First-principles data

PET-OMat-S (machine-learned potential) gives As₄SiSnZn₂ in P1, triclinic a VRH shear modulus G of 31.25 GPa, an isotropic Young's modulus in the Voigt–Reuss–Hill (VRH) scheme of 78.89 GPa, a highest zone-center phonon frequency of the computed cell of 377.4 cm⁻¹, a Poisson's ratio (Voigt–Reuss–Hill average) of 0.262, a longitudinal sound velocity v_l (polycrystalline) of 4.442 km/s and a transverse elastic wave velocity in the polycrystal of 2.522 km/s. DFT-PBEsol gives Ge₂Ni₂TiZr in P4̄m2, tetragonal a VRH shear modulus G of 87.84 GPa, an isotropic Young's modulus in the Voigt–Reuss–Hill (VRH) scheme of 221.7 GPa, an E_mix (ref. TiNiGe and ZrNiGe, both F4̄3m) of 19.44 meV atom⁻¹, a Poisson's ratio (Voigt–Reuss–Hill average) of 0.262, a longitudinal sound velocity v_l (polycrystalline) of 6.170 km/s and a transverse elastic wave velocity in the polycrystal of 3.505 km/s. PET-OMat-S (machine-learned potential) predicts that Ag₂Cl₄Zn in I4̄, tetragonal has a VRH shear modulus G of 3.99 GPa, an isotropic Young's modulus in the Voigt–Reuss–Hill (VRH) scheme of 10.64 GPa, a second-order elastic constant C11 of 16.37 GPa, a second-order elastic constant C12 of 12.43 GPa, a second-order elastic constant C13 of 7.54 GPa and a second-order elastic constant C33 of 11.82 GPa. rev-vdW-DF2 predicts that OSSb₂Se in C2/m, monoclinic has a VRH shear modulus G of 19.34 GPa, an isotropic Young's modulus in the Voigt–Reuss–Hill (VRH) scheme of 47.52 GPa and a Poisson's ratio (Voigt–Reuss–Hill average) of 0.228. PET-OMAD-S+D3(BJ) (machine-learned potential) gives Al₂Br₄I₂Sn in P1, triclinic a VRH shear modulus G of 6.39 GPa, an isotropic Young's modulus in the Voigt–Reuss–Hill (VRH) scheme of 16.59 GPa, a highest zone-center phonon frequency of the computed cell of 457.3 cm⁻¹, an E_mix (ref. Al₂SnI₆ and Al₂SnBr₆, both R3) of -1.645 meV atom⁻¹ and a Poisson's ratio (Voigt–Reuss–Hill average) of 0.297. MACE-MPA-0 (machine-learned potential) predicts that Ag4Co3IrTe8 in R-3m has a VRH shear modulus G of 18.63 GPa, an isotropic Young's modulus in the Voigt–Reuss–Hill (VRH) scheme of 50.53 GPa, a second-order elastic constant C11 of 82.98 GPa, a second-order elastic constant C12 of 36.91 GPa, a second-order elastic constant C13 of 37.03 GPa and a second-order elastic constant C33 of 159.2 GPa. hybrid DFT (HSE06) gives Ca2ScAgTe4 in P2/m a VRH shear modulus G of 22.86 GPa, an isotropic Young's modulus in the Voigt–Reuss–Hill (VRH) scheme of 58.96 GPa, a Poisson's ratio (Voigt–Reuss–Hill average) of 0.289, a longitudinal sound velocity v_l (polycrystalline) of 3.838 km/s, a transverse elastic wave velocity in the polycrystal of 2.089 km/s and a θ_D from the mean sound velocity of 224.7 K. GFN1-xTB (tight binding) predicts that AlN₃Ti₂V₂ in P6₃/mmc, hexagonal has a VRH shear modulus G of 84.66 GPa, an isotropic Young's modulus in the Voigt–Reuss–Hill (VRH) scheme of 214.4 GPa, a second-order elastic constant C11 of 307.1 GPa, a second-order elastic constant C12 of 113.7 GPa, a second-order elastic constant C13 of 85.10 GPa and a second-order elastic constant C33 of 220.7 GPa. MACE-MPA-0 (machine-learned potential) gives GaOY₃ in Cmcm, orthorhombic a VRH shear modulus G of 42.77 GPa, an isotropic Young's modulus in the Voigt–Reuss–Hill (VRH) scheme of 107.0 GPa, a Poisson's ratio (Voigt–Reuss–Hill average) of 0.251, a longitudinal sound velocity v_l (polycrystalline) of 4.828 km/s, a transverse elastic wave velocity in the polycrystal of 2.783 km/s and a θ_D from the mean sound velocity of 332.4 K. PET-OMat-S (machine-learned potential) predicts that LaPRh in P6₃/mmc, hexagonal has a VRH shear modulus G of 26.38 GPa, an isotropic Young's modulus in the Voigt–Reuss–Hill (VRH) scheme of 73.36 GPa, a second-order elastic constant C11 of 177.3 GPa, a second-order elastic constant C12 of 131.3 GPa, a second-order elastic constant C13 of 74.22 GPa and a second-order elastic constant C33 of 130.5 GPa. MACE-MPA-0 (machine-learned potential) predicts that ScBi2AlO6 in P21/c has a VRH shear modulus G of 70.31 GPa, an isotropic Young's modulus in the Voigt–Reuss–Hill (VRH) scheme of 184.6 GPa, a Poisson's ratio (Voigt–Reuss–Hill average) of 0.313, a longitudinal sound velocity v_l (polycrystalline) of 5.709 km/s, a transverse elastic wave velocity in the polycrystal of 2.980 km/s and a θ_D from the mean sound velocity of 430.2 K. Stillinger-Weber (force field) predicts that Cd₄S₇Zn₃ in Imm2, orthorhombic has a VRH shear modulus G of 33.21 GPa, an isotropic Young's modulus in the Voigt–Reuss–Hill (VRH) scheme of 86.18 GPa and a Poisson's ratio (Voigt–Reuss–Hill average) of 0.297.